Formula & Symmetry & Method & Result \\
\hline
orthorhombic MnFe4Si3 & No. 63 & r2SCAN meta-GGA & density 6.45 g/cm³; energy above competing phases -9 meV/atom; cohesive energy 4.78 eV/atom; states at Fermi level 0.37 per eV per atom \\
orthorhombic Tl2HgO2 & No. 64 & rev-vdW-DF2 & density 9.46 g/cm³; energy above competing phases 82 meV/atom \\
trigonal LiSrMgN2 & No. 156 & r2SCAN+rVV10 & density 3.57 g/cm³; energy above competing phases 210 meV/atom; cohesive energy 3.57 eV/atom; states at Fermi level 0.47 per eV per atom \\
Co2O(SO4) & I41/amd & r2SCAN+rVV10 & density 4.32 g/cm³ \\
cubic Cs2SiF6 (caesium hexafluorosilicate) & No. 225 & r2SCAN meta-GGA & density 3.86 g/cm³; energy above competing phases -87 meV/atom; cohesive energy 4.69 eV/atom \\
Mn2CrWO6 & P1 & r2SCAN+U & density 6.55 g/cm³ \\
monoclinic PCl4 & No. 4 & r2SCAN+rVV10 & density 2.14 g/cm³; energy above competing phases 27 meV/atom; cohesive energy 2.58 eV/atom \\
NaGe2N3 & Imm2 & r2SCAN meta-GGA & density 4.77 g/cm³; energy above competing phases 75 meV/atom; cohesive energy 4.13 eV/atom \\